Compound  Symmetry  System  Theory  Remark  Result
GeMoNbTi  P4mm  -  r2SCAN+rVV10  -  volume 16.1 Å³/atom
CHf3N4V2  P3m1  on the lattice of Nb3V2CN4  optB86b-vdW  doubtful  net magnetic moment μ 0.05 μ_B/atom